Compound, Space group, Functional, Result
indium arsenate, Pnma, r2SCAN shifted to the HSE06 gap, "n (E ∥ a, λ = 589 nm) 1.81; refractive index nb at 589 nm 1.85; refractive index along the c axis at 589 nm 1.81"
Tl3Mn2ScTe6, C2/m, r2SCAN+rVV10, band center ε_3d − EF of occupied Sc states -2.26 eV; number of electrons in occupied 5s states per Te atom 1.8; band center ε_5s − EF of occupied Te states -11.04 eV; number of electrons in occupied 5p states per Te atom 4.6; band center ε_5p − EF of occupied Te states -2.50 eV
LaInAs, P4/nmm, r2SCAN+rVV10, CIE L* 64; CIE a* -2; colour coordinate b* -3; chroma (C*ab) 4
Ta2VSb, Ama2, DFT-r2SCAN, compression modulus 193 GPa
RbCrS2, R-3m, DFT-r2SCAN, electron effective mass in the ab plane 0.53 mₑ; electron m* (∥ c) 1.0 mₑ
NaTlTiF6, P312, DFT-r2SCAN, shortest Ti–F bond length 1.88 Å; shortest Na–F bond length 2.28 Å; shortest Tl–F bond length 2.80 Å
Ba3CrZr2O9, C2/m, r2SCAN+U, number of electrons in occupied 2p states per O atom 5.1; barycentre of the filled part of the O 2p band referenced to the valence band edge Ev -2.16 eV
LiSrLaO3, Pnma, r2SCAN shifted to the HSE06 gap, "E_onset (direct absorption, α = 1/μm) 5.13 eV; computed E_onset − Eg 0.29 eV; E_onset (direct absorption, α = 10/μm) 5.62 eV; α_direct at λ = 589 nm 0.00 per μm; ideal solar conversion efficiency of a 0.5 micron thick PV cell without phonon-assisted absorption 0.0 %"